* Nb₃Mo₃PtAl (R3), substitutional mercury on the aluminum site, sublattice concentration 1/4: HSE06 substitution energy 1.86 eV
* LaCoNiAs₂ (Cmme), substitutional gallium on the arsenic site (4-fold site), sublattice concentration 1/12: LDA (remark: doubtful: it includes the strain energy of another functional's geometry) substitution energy 0.76 eV